Compound & System & Theory & Remark & Result \\
\hline
bare TiN(100) & reaction [C4H11Si]* + Ru(tmm)(CO)3 → [C4H11Si]Ru(tmm)(CO)2* + CO (Ru(tmm)(CO)3 = tricarbonyl(trimethylenemethane)ruthenium) at a full inhibitor layer of butylsilane (bound by SiH3(nBu) → SiC4H11* + ½ H2; 5.6 per nm²), less one molecule per cell,, 1.78 nm² cell & r2SCAN+rVV10 & not checked against measurements; from a constrained structure, not a true saddle & apparent activation energy relative to the separated reactants 4.14 eV; activation energy from the adsorbed state 4.66 eV \\
Ru(0001) (clean surface) & reaction Ir(MeCp)(chd) → Ir(chd)* + MeCp* (Ir(MeCp)(chd) = (1,3-cyclohexadiene)(methylcyclopentadienyl)iridium), in-plane cell area 1.01 nm² & RPBE//r2SCAN+rVV10 & r2SCAN+rVV10 missed its lab check on barriers; a higher saddle may lie on the way; crowded by its periodic images & apparent activation energy relative to the separated reactants -0.36 eV \\